Zr4C3Bi (P63/mmc) by r2SCAN meta-GGA -> weighted surface energy of the Wulff shape 1.30 J m-2, proportion of the equilibrium particle surface occupied by the dominant facet type 47 %, flatness of the crystal's equilibrium form 1.921, elongation of the equilibrium morphology 1, 5 nm particle formation energy -0.702 eV/atom
RbY3Pt8 (R3m) by DFT (PBEsol) -> weighted surface energy of the Wulff shape 1.22 J m-2, proportion of the equilibrium particle surface occupied by the dominant facet type 27 %, flatness of the crystal's equilibrium form 1.28, elongation of the equilibrium morphology 1, sphericity Ψ of the equilibrium particle shape 0.94, 5 nm particle formation energy -0.643 eV/atom
Rb2Hf3Te6 (C2/m) by DFT (PBEsol) -> weighted surface energy of the Wulff shape 0.238 J m-2, proportion of the equilibrium particle surface occupied by the dominant facet type 51 %, flatness of the crystal's equilibrium form 1.12, elongation of the equilibrium morphology 1.01, sphericity Ψ of the equilibrium particle shape 0.86, 5 nm particle formation energy -0.827 eV/atom
CdSnSbAs (I212121) by r²SCAN+rVV10 -> weighted surface energy of the Wulff shape 0.60 J m-2, flatness of the crystal's equilibrium form 1.004, elongation of the equilibrium morphology 1.03, sphericity Ψ of the equilibrium particle shape 0.96, 5 nm particle formation energy 0.049 eV/atom
LaTaO4 (C2/c) by r2SCAN meta-GGA -> weighted surface energy of the Wulff shape 0.951 J m-2, proportion of the equilibrium particle surface occupied by the dominant facet type 29 %, flatness of the crystal's equilibrium form 1.46, elongation of the equilibrium morphology 1.06, sphericity Ψ of the equilibrium particle shape 0.91, 5 nm particle formation energy -3.409 eV/atom
CsLuCdTe3 (Cmcm) by r²SCAN+rVV10 -> weighted surface energy of the Wulff shape 0.39 J m-2, proportion of the equilibrium particle surface occupied by the dominant facet type 30 %, flatness of the crystal's equilibrium form 1.54, elongation of the equilibrium morphology 1.06, sphericity Ψ of the equilibrium particle shape 0.894, 5 nm particle formation energy -1.122 eV/atom
La5TcSn2 (Ibam) by r²SCAN+rVV10 -> weighted surface energy of the Wulff shape 0.95 J m-2, proportion of the equilibrium particle surface occupied by the dominant facet type 32 %, flatness of the crystal's equilibrium form 1.005, elongation of the equilibrium morphology 1.03, sphericity Ψ of the equilibrium particle shape 0.96, 5 nm particle formation energy -0.342 eV/atom
Ta2Al4C5 (R-3m) by DFT (PBEsol) -> weighted surface energy of the Wulff shape 1.488 J m-2, proportion of the equilibrium particle surface occupied by the dominant facet type 62 %, flatness of the crystal's equilibrium form 1.43, elongation of the equilibrium morphology 1, sphericity Ψ of the equilibrium particle shape 0.83, 5 nm particle formation energy -0.107 eV/atom
Ta2Nb6W (I4/mmm) by r2SCAN meta-GGA -> weighted surface energy of the Wulff shape 2.49 J m-2, proportion of the equilibrium particle surface occupied by the dominant facet type 28 %, flatness of the crystal's equilibrium form 1.05, elongation of the equilibrium morphology 1, sphericity Ψ of the equilibrium particle shape 0.95, 5 nm particle formation energy 0.326 eV/atom
SmFe2Co2B (Cmm2), face: (1 0 1) by r2SCAN meta-GGA -> weighted surface energy of the Wulff shape 2.14 J m-2, flatness of the crystal's equilibrium form 1.01, elongation of the equilibrium morphology 1.054, sphericity Ψ of the equilibrium particle shape 0.97, 5 nm particle formation energy 0.028 eV/atom
CdAlBiTe (Pmn21) by r²SCAN+rVV10 -> weighted surface energy of the Wulff shape 0.43 J m-2, flatness of the crystal's equilibrium form 1.29
Ce4Te3S4 (C2/m) by r²SCAN+rVV10 -> weighted surface energy of the Wulff shape 0.546 J m-2, 5 nm particle formation energy -1.843 eV/atom
Hf4ZnN2 (R-3m) by r2SCAN meta-GGA -> weighted surface energy of the Wulff shape 1.84 J m-2, flatness of the crystal's equilibrium form 1, elongation of the equilibrium morphology 1, sphericity Ψ of the equilibrium particle shape 0.89, 5 nm particle formation energy -0.948 eV/atom
Mn3Co3Ga2 (R3m) by r2SCAN meta-GGA -> weighted surface energy of the Wulff shape 2.10 J m-2, flatness of the crystal's equilibrium form 1, elongation of the equilibrium morphology 1, sphericity Ψ of the equilibrium particle shape 0.96, 5 nm particle formation energy -0.057 eV/atom
BaInF5 (P212121) by r2SCAN meta-GGA -> weighted surface energy of the Wulff shape 0.396 J m-2, proportion of the equilibrium particle surface occupied by the dominant facet type 58 %, flatness of the crystal's equilibrium form 1.23, elongation of the equilibrium morphology 1.24, sphericity Ψ of the equilibrium particle shape 0.84, 5 nm particle formation energy -3.366 eV/atom
In2BiAs (I-42d), face: (0 0 1) by r2SCAN meta-GGA -> weighted surface energy of the Wulff shape 0.42 J m-2, proportion of the equilibrium particle surface occupied by the dominant facet type 63 %, flatness of the crystal's equilibrium form 1, elongation of the equilibrium morphology 1, sphericity Ψ of the equilibrium particle shape 0.91, 5 nm particle formation energy -0.101 eV/atom
Sc2BiSe (R-3m) by r²SCAN+rVV10 -> weighted surface energy of the Wulff shape 0.62 J m-2, proportion of the equilibrium particle surface occupied by the dominant facet type 100 %, flatness of the crystal's equilibrium form 1, elongation of the equilibrium morphology 1.02, sphericity Ψ of the equilibrium particle shape 0.81, 5 nm particle formation energy -1.182 eV/atom
Fe8Al (R-3) by r2SCAN meta-GGA -> weighted surface energy of the Wulff shape 2.46 J m-2, flatness of the crystal's equilibrium form 1, elongation of the equilibrium morphology 1.01, sphericity Ψ of the equilibrium particle shape 0.97, 5 nm particle formation energy 0.134 eV/atom
ZrMoN (P4/nmm) by DFT (PBEsol) -> weighted surface energy of the Wulff shape 1.94 J m-2, proportion of the equilibrium particle surface occupied by the dominant facet type 55 %, flatness of the crystal's equilibrium form 1.36, elongation of the equilibrium morphology 1, sphericity Ψ of the equilibrium particle shape 0.81, 5 nm particle formation energy -1.026 eV/atom
Ba3Pd4Bi4 (Immm) by r²SCAN+rVV10 -> weighted surface energy of the Wulff shape 0.67 J m-2, proportion of the equilibrium particle surface occupied by the dominant facet type 27 %, flatness of the crystal's equilibrium form 1.01, elongation of the equilibrium morphology 1.02, sphericity Ψ of the equilibrium particle shape 0.96, 5 nm particle formation energy -0.550 eV/atom
MgZr4C3 (P63/mmc) by r2SCAN meta-GGA -> weighted surface energy of the Wulff shape 1.63 J m-2, proportion of the equilibrium particle surface occupied by the dominant facet type 38.7 %, flatness of the crystal's equilibrium form 1.37, elongation of the equilibrium morphology 1, 5 nm particle formation energy -0.561 eV/atom
EuZnIn2Sn (I4mm) by r²SCAN+rVV10 -> weighted surface energy of the Wulff shape 0.685 J m-2, flatness of the crystal's equilibrium form 1, elongation of the equilibrium morphology 1.2, sphericity Ψ of the equilibrium particle shape 0.93, 5 nm particle formation energy -0.260 eV/atom
UZr2N3 (C2/m) by r2SCAN meta-GGA -> weighted surface energy of the Wulff shape 1.477 J m-2, flatness of the crystal's equilibrium form 1, elongation of the equilibrium morphology 1.02, 5 nm particle formation energy -1.629 eV/atom
ordered Mg0.75Zn0.25Se (Pmn21) by r²SCAN+rVV10 -> weighted surface energy of the Wulff shape 0.63 J m-2, flatness of the crystal's equilibrium form 1.07, 5 nm particle formation energy -1.158 eV/atom
IrCu3 (R-3m) by r2SCAN meta-GGA -> weighted surface energy of the Wulff shape 1.873 J m-2, flatness of the crystal's equilibrium form 1, elongation of the equilibrium morphology 1, sphericity Ψ of the equilibrium particle shape 0.93, 5 nm particle formation energy 0.241 eV/atom
Zr2TcIn (Fm-3m) by r2SCAN meta-GGA -> weighted surface energy of the Wulff shape 1.50 J m-2, flatness of the crystal's equilibrium form 1, elongation of the equilibrium morphology 1, sphericity Ψ of the equilibrium particle shape 0.95, 5 nm particle formation energy -0.070 eV/atom
Ti3NiZn2 (P4/mmm) by r²SCAN+rVV10 -> weighted surface energy of the Wulff shape 2.124 J m-2, proportion of the equilibrium particle surface occupied by the dominant facet type 42 %, flatness of the crystal's equilibrium form 1.06, elongation of the equilibrium morphology 1, sphericity Ψ of the equilibrium particle shape 0.96, 5 nm particle formation energy -0.026 eV/atom
La2ZnO4 (Cmce) by r²SCAN+rVV10 -> weighted surface energy of the Wulff shape 1.17 J m-2, proportion of the equilibrium particle surface occupied by the dominant facet type 31 %, flatness of the crystal's equilibrium form 1.05, elongation of the equilibrium morphology 1.14, sphericity Ψ of the equilibrium particle shape 0.951, 5 nm particle formation energy -2.975 eV/atom
Sc2Mg3Tl3 (P4/mmm) by r2SCAN meta-GGA -> weighted surface energy of the Wulff shape 0.65 J m-2, flatness of the crystal's equilibrium form 1.016, elongation of the equilibrium morphology 1, sphericity Ψ of the equilibrium particle shape 0.92, 5 nm particle formation energy -0.036 eV/atom
LaIrIn4 (Pmma) by r2SCAN meta-GGA -> weighted surface energy of the Wulff shape 0.86 J m-2, proportion of the equilibrium particle surface occupied by the dominant facet type 49 %, flatness of the crystal's equilibrium form 1.005, elongation of the equilibrium morphology 1, sphericity Ψ of the equilibrium particle shape 0.95, 5 nm particle formation energy -0.385 eV/atom
Ag2HgSiSeS3 (Pmn21) by r²SCAN+rVV10 -> weighted surface energy of the Wulff shape 0.39 J m-2, proportion of the equilibrium particle surface occupied by the dominant facet type 36 %
kesterite copper cadmium tin selenide by r²SCAN+rVV10 -> weighted surface energy of the Wulff shape 0.56 J m-2, proportion of the equilibrium particle surface occupied by the dominant facet type 40 %, flatness of the crystal's equilibrium form 1, elongation of the equilibrium morphology 1.14, sphericity Ψ of the equilibrium particle shape 0.95, 5 nm particle formation energy -0.324 eV/atom